Task: estimate the r²SCAN ΔSCF on r²SCAN+rVV10 geometries result for a surface Ni atom (bonded to 6 Al and 4 Ni, and to W of the adsorbate; 0.2 Å below the adsorbate-free surface's top heavy atom) beside reacted WCl6 (split into Cl4W (on Al and Ni) and 2 × Cl (on Al and Ni)) on bare NiAl (110) substrate (1.08 nm⁻² coverage) (remark: its lab check passed, but had no case like this; other products may be lower).
Answer: Ni 2p3/2 BE (vs. EF, one-point calibration to experiment) 853.57 eV, XPS chemical shift of Ni 2p3/2 from the substrate component 0.70 eV, Ni 2p3/2 core-level shift excluding final-state screening, relative to the same line of the substrate 0.91 eV and ΔBE_final(Ni 2p3/2) vs. substrate peak -0.21 eV

Q: What does optB88-vdW//rev-vdW-DF2 give for the reaction Co(CH3CH(CH2)CH3)(tmeda)Cl* → Co(tmeda)Cl* + CH3CH(CH2)CH3* on Al/Co-terminated CoAl(110) (tmeda: tetramethylethylenediamine) (remark: this method puts whole depositions too far uphill; a bond is so stretched that an adsorbate may be little more than its pieces)?
A: The reaction energy with each species adsorbed separately is -0.60 eV.

Q: What does r²SCAN+rVV10 give for the reaction Zn(PMe3)* + PMe3(g) → Zn(PMe3)2* at a top Zn atom (originally bonded to 4 F and 1 O) on fluorinated w-ZnO(10-10) (11.9 F/nm²) (1.34 nm² supercell) (remark: not checked against measurements; a state may be metastable; the surface is metastable, as it has a lower form)?
A: The reaction energy of ligand uptake is -1.60 eV.

Q: What does r²SCAN+rVV10 give for polar orthorhombic ZrO2 whose cation sites are 3.12% La and 3.12% Gd, with 1.56% of the O sites vacant to compensate (zero stress, single Zr30LaGdO63 SQS, homogeneous polarization switching via the tetragonal phase)?
A: The mean distance moved by the anions relative to the cations is 0.523 Å and the average dynamical charge per anion along the switching path is -1.97 e.

Q: What does ωB97M-V//ωB97X-D3(BJ) give for the gas-phase dissociation MoMe3 → MoMe2 + CH3 (remark: not checked against measurements)?
A: The 0 K bond dissociation energy is 2.51 eV.

Task: estimate the PBE0-D3(BJ)//ωB97X-D3(BJ) result for the gas-phase dissociation AlMeF2 → AlF2 + CH3 (remark: not checked against measurements).
Answer: 0 K bond dissociation energy 3.49 eV

Task: estimate the r²SCAN result for a single O2 molecule in an interstitial position in amorphous InGaZnO4 cooled from the melt at 270 K/ps (charge -2, as a peroxide ion, with O bonded to Zn at 1.99 Å, Zn at 2.01 Å, and O bonded to In at 2.10 Å, In at 2.22 Å) (remark: a learned potential made the glass).
Answer: bond distance R_O–O 1.484 Å, ω_max of the defect (harmonic, host fixed) 854 cm^-1 and mean q_Bader of that O -0.70 e

Q: What does r²SCAN+rVV10 give for W_3 adsorbed on pristine CoSi2(111) with an outermost Si-Co-Si trilayer (remark: this method missed its lab check; reactions weren't searched for, so a lower one may exist)?
A: The energy difference E(surface bonds broken) − E(lowest intact form) is -1.67 eV.

Q: What does PBEsol give for the polar Pca2₁ phase of ZrO2 with 12.5 cat.% Te (no applied stress, one SQS realization with cell contents Zr28Te4O64) (remark: not checked against measurements)?
A: The computed bandgap energy (counting any defect levels) is 3.0 eV.

Q: What does scalar-relativistic PBE0 give for a neutral F atom interacting with a neutral Cu atom in vacuum (energies in the center-of-mass system, classical scattering by the repulsive branch of the lowest state identified) (remark: not checked against measurements)?
A: The momentum-transport cross section for collisions at 100 eV is 2.30 Å², the momentum-transport cross section for collisions at 300 eV is 1.32 Å², the momentum-transport cross section for collisions at 1000 eV is 0.644 Å² and the momentum-transport cross section for collisions at 3000 eV is 0.298 Å².

Q: What does PBE0-D3(BJ) on r²SCAN+rVV10 geometries give for the reaction Si-O + H2O → Si-OH + H-O of one molecule with one Si-O bond in OSG network (SiCOH) of composition Si27C18O45H54 with 1.5 silicon atoms per CH3 group (one site chosen for a low-lying TS, d(Si–O) = 1.61 Å, ∠Si–O–Si = 133°, 4 O on the attacked Si, 2 Si on the leaving O) (remark: the glass is a bond-switching model)?
A: The computed Γ-point band gap of the cell before the molecule is introduced is 7.91 eV, the computed Eg (supercell, Γ, pre-reaction complex) is 7.82 eV, the computed gamma-point energy gap of the simulation cell at the TS geometry is 7.87 eV and the computed cell bandgap at the Γ point after the reaction is 7.71 eV.

Q: What does ωB97M-V//ωB97X-D3(BJ) give for the gas-phase dissociation Hf(NMe2)2⁺ → Hf(NMe2)⁺ + NMe2 (remark: not checked against measurements)?
A: The 0 K dissociation energy is 3.91 eV.

Task: estimate the LDA result for rutile-phase TiO2 containing 1 Sr and 2 Ta in place of Ti atoms per 8 formula units (most stable configuration found, cell and ions fully relaxed, Cm symmetry, ideal rutile axes (a ≤ b)) (remark: the same calculation in r2SCAN+rVV10 missed its lab check; the cell is polar, so this may be a frozen ferroelectric's response; undoped rutile TiO2 comes out much too soft).
Answer: soft-mode frequency along the a axis 191 cm^-1, soft-mode frequency along the b axis 191 cm^-1, ω_soft (E ∥ c) 111 cm^-1, fractional soft-mode contribution to ε_ion along a 0.19, fractional soft-mode contribution to ε_ion along b 0.19 and fraction of the c-axis ionic permittivity due to the soft mode 0.36

Task: estimate the HSE06 result for ThCr2Si2-type As2BaNi2 (r2SCAN lattice parameters and atomic positions).
Answer: ρ₀λ product along a (constant mean free path approximation) 9.41 ×10⁻¹⁶ Ω m², resistivity–mean free path product for transport along c, constant-λ approximation 33.0 ×10⁻¹⁶ Ω m² and ρ·λ (constant-MFP model, with ρ taken as 3/Tr σ) 12.4 ×10⁻¹⁶ Ω m²

Q: What does HSE06 give for a Ge_Si-Ge_Si pair in α-quartz O2Si (space group No. 154) (charge -1, spin 1/2, about C1 symmetry, nucleus: O with 1 Si at 1.58 Å and 1 Ge at 1.80 Å, 1.8 Å from the atom with the most spin) (remark: this charge is never the stable one)?
A: The smallest-magnitude principal value of the ¹⁷O hyperfine tensor is -46.9 MHz, the ¹⁷O HFC principal value Aii (second largest in magnitude) is -46.9 MHz, the oxygen-17 hyperfine interaction tensor eigenvalue farthest from zero is -56.0 MHz and the core-polarization contribution to the ¹⁷O isotropic hyperfine coupling constant is 1.08 MHz.

Task: estimate the HSE06 result for a vacancy of Ga in wurtzite GaN (space group P63mc) (charge -2, spin 1/2, about Cs symmetry, nucleus: Ga with 4 N at 1.95 to 1.96 Å, 3.49 Å from the atom with the most spin) (remark: the isotropic part lacks core polarization).
Answer: ⁶⁹Ga principal hyperfine coupling constant (smallest in magnitude) -6.42 MHz, middle principal value of A(⁶⁹Ga) by magnitude -7.63 MHz and largest-magnitude principal value of the ⁶⁹Ga hyperfine tensor -8.00 MHz

Task: estimate the r²SCAN result for interstitial H (charge 0; as H on metal; nearest metals Zn at 1.7 Å, Zn at 1.9 Å, Zn at 2.9 Å, Zn at 3.0 Å and Ga at 3.1 Å) in Ga-Zn-O in the amorphous phase (Ga:Zn at. ratio 1:2) (remark: not checked against measurements; a learned potential made the glass; this form is never the stable one in HSE06).
Answer: second-moment width √M2 of the full In, Ga and H ESR hyperfine envelope 12.1 mT, rms EPR linewidth ΔB_rms (whole pattern, In, Ga and H hyperfine structure, top-contributing nucleus left out) 1.6 mT and PR_spin (fraction of cell, ≈160 atoms) 0.053

Task: estimate the r²SCAN+rVV10 result for the band of the antisymmetric deformation of SiH3 bonded to Si (2 modes per cell) at the reacting site after the step Si2H6(g) → Si2H5* + H* (at two bonded surface atoms (bare Si and bare Si)) on otherwise hydrogen-covered silicon (110) face (1.3 nm² surface cell) (remark: the product may have lower forms).
Answer: position of the band's lowest-lying mode in the harmonic approximation 938 cm^-1, highest harmonic frequency in the band 951 cm^-1, harmonic vibrational wavenumber for light polarised along the surface normal 938 cm^-1 and harmonic frequency ω as probed by a surface-parallel IR field 947 cm^-1

Task: estimate the r²SCAN+rVV10 result for the reaction N-H* + HfCl4 → N-HfCl3* + HCl at a full inhibitor layer of 1,2-ethanedithiol (bound by ethanedithiol + NH2* → C2H5S2* + NH3; 3.4 per nm²), less one molecule per cell, on amorphous Si3N4 with 4.3 NH2 and 4.3 NH per nm² (1.16 nm² cell) (remark: not checked against measurements; its edge-sharing tetrahedra may be unusually reactive; one patch of a glass that a learned potential made; other bonds change too; the reference layer relaxed to a lower form; the slab has a lower form).
Answer: reaction energy before product desorption, relative to the separated reactants 0.13 eV and ΔE, separated reactants → separated products 0.31 eV

Task: estimate the r²SCAN result for an O atom (bonded to 3 In and 1 Zn; 3.17 Å from the defect) at interstitial H (charge -1; as a hydroxyl; nearest metals Zn at 2.5 Å, In at 2.7 Å, In at 2.8 Å, Ga at 2.9 Å and Zn at 2.9 Å) in amorphous multicomponent oxide with In, Ga and Zn cations in a mole ratio of 2:2:1 (remark: not checked against measurements; a learned potential made the glass; it may ionize in a larger cell; metals trap two of the electrons, and in HSE06 such forms are almost never as stable as charge +1; includes a lasting rearrangement of the glass; without the cell's charged background, about 0.2 eV higher per unit of positive charge; with the core hole its sign may differ).
Answer: O 1s binding energy shift in the initial-state approximation, relative to the O mean in the pristine film 0.53 eV and initial-state contribution to the O 1s binding energy shift, referenced to the same atom with no defect present 0.57 eV

Task: estimate the r²SCAN result for interfacial H in the Ir(111)/N-TaN(0001) coincidence interface (N-terminated TaN, WC structure type) (substituting for Ir on the interface plane, one solute atom per 1.02 nm², matched at 16:13 surface cells, rotated by 13.9°, TaN strained by 2.7% and 2.7%) (remark: not checked against measurements; an idealized interface, with no sites tried inside the TaN; the solute relaxes over 1 Å off that site).
Answer: solute segregation energy, referenced to an interstitial site in bulk Ir (negative values favour segregation) -0.88 eV

Task: estimate the r²SCAN+rVV10 result for the reaction RuO4 → RuO3* + O* at a full inhibitor layer of (dimethylamino)trimethylsilane (bound by SiMe3(NMe2) → SiC5H14N* + ½ H2; 1.9 per nm²) on clean ruthenium (0001) surface (surface cell area 1.57 nm²) (remark: not checked against measurements; the inhibitors move aside, over an unknown barrier).
Answer: reaction energy before product desorption, relative to the separated reactants -4.75 eV

Task: estimate the r²SCAN result for Se on Si's site in zinc-blende SiGe (space group F-43m) (an ordered alloy, net spin 1 μB at charge +1 and 0 μB at charge 0).
Answer: configuration-coordinate difference ΔQ between the q = +1 and q = 0 equilibrium geometries 0.51 amu^½ Å and maximum atomic displacement between charge states +1 and 0 0.01 Å

Q: What does PBEsol give for epitaxial Al strained to the in-plane lattice of Ir(100) (remark: the same calculation in r2SCAN+rVV10 missed its lab check on wetting)?
A: The incremental formation energy per atom of layer 1 vs. unstrained bulk metal (negative values indicate wetting) is -1.39 eV, the per-atom energy of added monolayer 2 with the unstrained bulk metal as zero is -0.20 eV, the per-atom energy of added monolayer 3 with the unstrained bulk metal as zero is -0.01 eV, the energy per unit area to cover the bare substrate with one monolayer taken from the bulk metal is -3.04 J/m2, the energy released per atom on forming the first monolayer from free gas-phase atoms (positive if exothermic) is 5.20 eV and the burial energy per atom of the first monolayer, below the substrate's top layer is -0.08 eV.

Q: What does HSE06 ΔSCF on r²SCAN+rVV10 geometries give for an N atom (in C2H6N; bonded to 2 C, and to Al of the surface) of reacted SiH(NMe2)3 (split into C4H13N2Si (on Al and N) and C2H6N (on Al)) on bare AlN(10-10) (coverage 1.08 per nm²) (remark: its lab check passed, but had no case like this; other products may be lower)?
A: The N 1s binding energy (referenced to the vacuum level of the adsorbate-free surface, calibrated to one measured line) is 402.52 eV and the XPS chemical shift of N 1s from the substrate component is 1.40 eV.

Q: What does CCSD(T)//ωB97X-D3(BJ) give for the gas-phase dissociation Zr(O)H2 → ZrH2 + O (remark: not checked against measurements; some of this molecule's thresholds have a large triples correction)?
A: The 0 K bond dissociation energy is 8.09 eV.

Q: What does r²SCAN give for fcc Al Σ7 (321)[-111] symmetrical tilt boundary containing Ga (on an Al site at a distance of 1.2 Å from the grain boundary plane, 1 solute atom per 1.19 nm² of boundary) (remark: this method missed its lab check)?
A: The E_seg vs. substitutional solute in bulk Al (E_seg < 0: segregation favored) is -0.23 eV.

Task: estimate the ωB97M-V//ωB97X-D3(BJ) result for gaseous AlMe2(nBu) (name: butyldimethylaluminium) (remark: the ion is at best metastable).
Answer: excess-electron orbital RMS radius (optimised anion) 2.6 Å

Q: What does rev-vdW-DF2 give for a single Ir adatom on 4H-SiC(0001), with one H on each top Si atom (remark: the same calculation in r2SCAN+rVV10 missed its lab check on barriers; the adatom is metastable, as it's lower once it enters or rearranges the surface; it may sink or react before it hops; it has partly or wholly broken a bond of the surface)?
A: The lowest hopping diffusion barrier is 0.274 eV.

Q: What does r²SCAN-D4//ωB97X-D3(BJ) give for the gas-phase dissociative ionization e⁻ + Rh(thd) → Rh + thd⁺ (rearranged) + 2 e⁻ (thd: 2,2,6,6-tetramethyl-3,5-heptanedionato) (remark: not checked against measurements; a ground state's spin is unsure; an atom's spin-orbit lowering may be too small)?
A: The reaction threshold energy from thermochemistry at 0 K is 9.54 eV.

Task: estimate the PBEsol result for AlN in the NaCl (B1) structure containing 33.3% erbium on the metal sites (no applied stress, one SQS realization with cell contents Al32Er16N48) (remark: not checked against measurements).
Answer: lattice parameter a 4.392 Å

Q: What does ωB97M-V//ωB97X-D3(BJ) give for the gas-phase ion-pair formation e⁻ + IrCp(CO)(PF3) → Ir(CO)(PF3)⁺ + Cp⁻ + e⁻ (remark: not checked against measurements)?
A: The reaction threshold energy from thermochemistry at 0 K is 10.64 eV.